α-cristobalite SiO2(101) with a single-silanol surface concentration of 4.9 × 10¹⁴ cm⁻², reaction O-H* + O-Zr(NMe2)3* → (O)2Zr(NMe2)2* + HNMe2 (later ligand exchange; following O-H* + Zr(NMe2)4 → O-Zr(NMe2)3* + HNMe2; the grafted Zr is bonded to one O and one OH of the surface), 1.63 nm² supercell by RPBE//r2SCAN+rVV10 (remark: not checked against measurements; the starting surface has a lower form) -> reaction energy (to the separated products) -0.93 eV, reaction energy (to the separated products, at the best site found) -1.09 eV, reaction energy (to the adsorbed products, before desorption) -0.78 eV, desorption energy of the gaseous product -0.15 eV
a free-standing (110) film of 4 cation layers cut from α-PbO2-type (Pbcn) GeO2, indexed on a 4.3 × 5.3 × 4.8 Å cell, with 2 H2O taken up on each face per 33 Å² cell by r2SCAN+rVV10 (remark: not checked against measurements) -> mean bond length of O bound to 3 cations (at the surface) 1.90 Å, mean Bader charge of O bound to 3 cations (at the surface) -1.30 e, mean bond length of OH bound to 1 cation (at the surface) 1.82 Å, mean Bader charge of OH bound to 1 cation (at the surface) -0.61 e, mean bond length of OH bound to 2 cations (at the surface) 1.92 Å, mean Bader charge of OH bound to 2 cations (at the surface) -0.63 e
amorphous oxide with a metal composition of In:Ga:Zn = 2:3:1, O atom (neighbours Ga at 1.84 Å (which has 4 O), In at 2.10 Å (5 O), In at 2.18 Å (6 O)), sample 8, generated by quenching, no defect introduced, smeared by 1 eV, energy axis anchored to the peak position measured for ZnO by LAK with a full core hole on r2SCAN geometries (remark: not checked against measurements; a learned potential made the glass) -> peak cross-section of the O K-edge absorption (1st of 4 peaks) 1.21 Mb, peak cross-section of the O K-edge absorption (2nd of 4 peaks) 0.60 Mb, peak cross-section of the O K-edge absorption (3rd of 4 peaks) 0.70 Mb, peak cross-section of the O K-edge absorption (4th of 4 peaks) 0.44 Mb
N on O's site with added F near the interface of amorphous SiO2 on amorphous InGaZnO4 (model 2), d_int = 3.5 Å (in a-InGaZnO4, from interface #1) by DFT-r2SCAN (remark: one site in one model; includes a wider rearrangement of the stack; an unsure charge correction; not checked against measurements) -> binding energy (positive if bound) relative to a free F atom (charge +5 before and after) 1.48 eV, binding energy (positive if bound) relative to a free F atom (charge +4 before and after) 4.49 eV, binding energy (positive if bound) relative to a free F atom (charge +3 before and after) 4.70 eV, binding energy (positive if bound) relative to a free F atom (Fermi level at the VBM of amorphous InGaZnO4) 2.86 eV, binding energy (positive if bound) relative to a free F atom (Fermi level at mid-gap of amorphous InGaZnO4) 3.61 eV
a-InGaZnO4 with 6.9 surface OH sites per nm², gain peak (mostly the Si-H stretch of SiH3 bonded to O; the highest in wavenumber of 3 such) in the infrared difference spectrum (after less before, reacting groups only, field normal to the surface, 20 cm-1 line width) of the step O-H* + SiH3(NiPr2) → O-SiH3* + HNiPr2, cell area 1.2 nm² by r2SCAN+rVV10 (remark: not checked against measurements; one small patch, and a learned potential made the glass; the product may have lower forms) -> infrared intensity gained (per cell, as that of one line of the same height) 35 km/mol
amorphous Ga-Zn-O with Ga:Zn = 1:2, O atom (bonded to 4 Zn; 2.96 Å from the defect) at an O vacancy holding one H (charge +1; as H on metal; the missing O was bonded to 1 Ga and 2 Zn; nearest metals Ga at 1.7 Å, Zn at 2.0 Å, Zn at 2.1 Å, Ga at 3.0 Å and Zn at 3.4 Å) by HSE06 on r2SCAN geometries (remark: such values missed their lab check; a learned potential made the glass) -> quadrupole coupling C_Q of ¹⁷O -1.52 MHz
HCO adsorbed on Mo(110) precovered with 2.3 (EtCp) per nm², 1.75 nm² cell by rev-vdW-DF2 -> shortest bond from adsorbate C to surface Mo 2.15 Å, shortest bond from adsorbate O to surface Mo 2.10 Å, C-H bond length within the adsorbate 1.11 Å, C-O bond length within the adsorbate 1.42 Å
N_O defect near the interface between amorphous Al2O3 and the amorphous InGaZn4O7 beneath it, layer: amorphous InGaZn4O7, distance from interface 1: 6.4 Å, bonded atoms: 1 Ga + 1 In + 2 Zn by HISS (remark: one site in one model; a metastable level in HSE06; the same calculation in HSE06 missed its lab check) -> transition level above valence band of amorphous InGaZn4O7 (0/-1) 1.41 eV
TiSi2 (Fddd), self-supporting film (orientation (010), thickness 1.24 nm), a < b < c setting, 18 layers of atoms, top and bottom cleaved 0.72 Å beyond the next Ti layer to expose Si, top covered with an ordered array of 4.9 Cl adatoms per nm² by PBEsol on rescaled r2SCAN geometries (remark: this method missed its lab check on elements' work functions) -> work function (mean of the top and bottom faces) 4.74 eV
a single Au adatom on Ta(110) under 3% of biaxial compression by RPBE (remark: not checked against measurements) -> hopping diffusion barrier in the easiest direction 0.344 eV
rock-salt TaC, diffusion of Ta-site Au via Ta vacancies, path: the lowest for long-range travel by DFT-r2SCAN (remark: a rival form or path lies close; not checked against measurements) -> lowest principal value of the saddle's elastic dipole less the ground state's orientation average (positive if it expands the crystal) 2.3 eV, middle principal value of the saddle's elastic dipole less the ground state's orientation average (positive if it expands the crystal) 5.3 eV, highest principal value of the saddle's elastic dipole less the ground state's orientation average (positive if it expands the crystal) 12.2 eV
insertion Ta(CH3)3Cl2(g) + SiCl2(g) → Ta(SiCl2CH3)(CH3)2Cl2(g) by PW6B95-D3(BJ) on a saddle from the learned potential OrbMol-v2 (remark: not checked against measurements; DFT didn't confirm this saddle) -> transition-state electronic energy relative to the separated reactants (singlet path) -19.8 kJ/mol
amorphous In-Zn-O with In:Zn = 2:1, O atom (bonded to 3 In and 1 Zn; 3.00 Å from the defect) at interstitial H (charge -1; as H on metal; nearest metals In at 1.8 Å, In at 1.8 Å, In at 3.2 Å, In at 3.5 Å and In at 3.6 Å) by HSE06 on r2SCAN geometries (remark: such values missed their lab check; a learned potential made the glass; usually not the lowest form at this charge; includes a lasting rearrangement of the glass) -> quadrupole coupling C_Q of ¹⁷O 3.79 MHz
interstitial hydrogen near the interface of amorphous Al2O3 on (-201) β-Ga2O3, 0.2 Å into the β-Ga2O3 from interface 1, bonded to 1 O at charge +1, bonded to 3 Al at charge -1 by DFT-HSE06 (remark: one site in one model; one charge is only metastable; its depth differs with its charge; this method missed its lab check; includes rebonding) -> mass-weighted displacement ΔQ between the charge states (+1/-1) 6.2 amu^½ Å
hydroxylated monoclinic HfO2(-111), with 2.3 terminal OH and 2.3 bridging OH per nm², C atom (in C11H19O2; bonded to H and 2 C) of reacted 2,2,6,6-tetramethyl-3,5-heptanedione (enol) (split into C11H19O2 (on Hf) and H (on O)), coverage 0.57 per nm² by r2SCAN ΔSCF on r2SCAN+rVV10 geometries (remark: not checked against measurements; other products may be lower) -> core-level C 1s binding-energy shift (relative to C bonded to H and 2 C in gaseous Hthd) -0.43 eV, initial-state part of the C 1s shift (relative to C bonded to H and 2 C in gaseous Hthd) 0.65 eV, final-state (screening) part of the C 1s shift (relative to C bonded to H and 2 C in gaseous Hthd) -1.08 eV
Ir(111) surface with a (2×2) overlayer of O in fcc hollows at 0.25 ML coverage, band of the Ru-C stretch of CH bonded to two C and Ru (mixed with the skeletal bend at CH bonded to two C and Ru; one mode per cell) at the reacting site after the step RuCp2 → Ru(C5H5)* + C5H5*, cell area 1.0 nm² by DFT-PBEsol (remark: not checked against measurements; the product may have lower forms) -> infrared intensity (per cell, field normal to the surface) 0.0 km/mol